Calculated properties

HSE06 run on InGaAlAs3(11-20) slab [P3m1], 4.2 Å thick layer finished: calculated direct band gap = 2.510 eV
r2SCAN run on CsRb3Ga4S8 [C2] finished: formation enthalpy = -1.22 eV/atom
vdW-DF-cx run on BaCu3Ga4 [P4/mmm], Co substituting for Cu (8-fold site), 16.7% Co finished: DOS within ~0.4 eV of E_F = 0.515 states/eV per atom
optB86b-vdW run on Ti2TaAl3 [Pmmm] finished: DOS within ~0.2 eV of E_F = 0.640 states/eV per atom
r2SCAN run on zinc-blende BP [F-43m], Hg incorporated on the B sublattice (Hg_B), 1 in every 27 substituted (remark: doubtful) finished: total spin moment per cell = 0.406 μ_B, maximum site-projected spin moment = 0.049 μ_B
PW91 run on Y2Al3In3N8 [R-3m] (remark: doubtful: the cell and its end members may not have kept one structure) finished: energy relative to the composition-weighted average of YIn3N4 and YAl3N4 in their R-3m forms = 76.70 meV/atom
PET-OMat-S+D3(BJ) (machine-learned potential) run on ordered Sc0.6In0.4N [C2/m] finished: bulk elastic modulus = 187 GPa
PBEsol run on InGaO3 [R-3] finished: elastic tensor component C44 = 67.85 GPa, Poisson's ratio (Voigt–Reuss–Hill average) = 0.326, isotropic aggregate V_P = 6.467 km/s, transverse acoustic velocity v_T in polycrystalline form = 3.287 km/s, θ_D from the mean sound velocity = 490.2 K
PBEsol run on Bi2FeAlO6 [R3], Sn incorporated on the Bi sublattice (Sn_Bi) (site 1 of 2), 1 in every 8 substituted (remark: not the ground state) finished: cell parameter a = 5.445 angstrom, cell length c = 13.60 angstrom, mean dopant–neighbour distance over the 6 closest atoms = 2.150 angstrom, change in average atomic volume = -0.766 %
LDA run on ZrVNi4(100) slab [C2/m], 7.8 Å thick layer finished: DOS within ~0.2 eV of E_F = 0.965 states/eV per atom
PBEsol run on InSc3O6 [R3], Hg incorporated on the In sublattice (Hg_In), 1 in every 4 substituted finished: total spin moment per cell = 1 μ_B, maximum site-projected spin moment = 0.144 μ_B
PBE run on BiSbSTe2 [C2/m] finished: calculated direct band gap = 0.417 eV
PBE run on In6NP5 [P2], neutral In vacancy (next to 1 N), 24-atom cell finished: largest host-atom relaxation distance = 0.486 angstrom
PW91 run on HfZr2TiSi4 [Pm] (remark: doubtful: it includes the strain energy of another functional's geometry) finished: formation enthalpy = -0.83 eV/atom
PBE run on SnGeSeTe [R3m], (11-20) surface, 4.2 Å film finished: calculated direct band gap = 0.882 eV
PBEsol run on B11 ZrAg [P4/nmm], (001) surface, 19.6 Å film finished: ⟨d_NN⟩ = 2.867 angstrom, height difference between the highest and lowest nuclei in the film = 17.52 angstrom, shortest interatomic contact = 2.838 angstrom